Simulation summary

We ran r²SCAN with HSE06 band edges on Nb/ZnTe(001) (remark: this method failed a lab check: a barrier's change between two contacts on one III–V crystal; this method failed a lab check: a barrier's change between two nitrides or other such compounds on Si or Ge) and found that its n-SBH is 1.25 eV and its p-SBH is 0.71 eV.
When a cubic ThP(100)/hexagonal Li3As(10-11) Schottky contact is calculated with r²SCAN+rVV10 with HSE06 band edges (remark: this method failed a lab check: a barrier's change between two metals on one substrate), the n-SBH is -0.15 eV and the p-SBH is 1.23 eV.
We ran r²SCAN with hybrid band edges on the interface between a-Zn0.6Ti0.4O1.4 and 4H-SiC (remark: a learned potential made the glass; this method failed a lab check: barrier for electrons) and found that its electron tunneling barrier is -0.15 eV.
When the 1T-TaS2/1L-WSSe (S side down) junction is calculated with r²SCAN+rVV10 with HSE06 band edges (remark: this method failed a lab check: a barrier's change between two contacts, against spectra), the n-SBH is 1.142 eV and the p-SBH is 0.788 eV.